According to r2SCAN meta-GGA, FeIr5Al6 (space group Cmmm) (element: Ir) has an average screening-induced shift of the iridium 4f7/2 level of 0.45 eV.